Simulation summary

| formula | system | functional | remark | result |
|---|---|---|---|---|
| substrate-free ultrathin HfO2 film (polar orthorhombic Pmn21 parent phase, (101) orientation, 6 cation layers) | orientation given for a 3.4 × 5.1 × 3.8 Å bulk cell, uncapped, face labels follow the film's initial, as-cut polarization | HSE06 on r²SCAN+rVV10 geometries | not checked against measurements; the film left that phase as it relaxed, and what it became depends on the search | surface excess energy per unit area relative to the parent crystal, averaged over both sides 1.104 J m⁻²; total energy relative to the bulk m-phase (P21/c) 435.6 meV per cation; ΔE_vac (P+ surface minus P− surface) 0.00 eV |
| isolated slab with 5 metal-atom layers built from bulk ferroelectric Pca21 Hf0.5Zr0.5O2 in the (111) orientation | [001] polar axis, alternating Hf/Zr cation planes, OH⁻ adsorption on the positive face and H⁺ adsorption on the negative face, 3 of each per 91 Å² (1×2) cell | one-shot HSE06 on r²SCAN+rVV10 orbitals and geometries | not checked against measurements; includes the effect of the field from its faces' net charge | surface excess energy per unit area relative to the parent crystal and gaseous H2O at 0 K, averaged over both sides 0.892 J m⁻²; energy with respect to the bulk monoclinic (P21/c) phase and isolated H2O at 0 K 318.8 meV per cation; total-energy change per pair of compensating surface charges, relative to the bare film, with H2O consumed (negative if favored) -1.524 eV |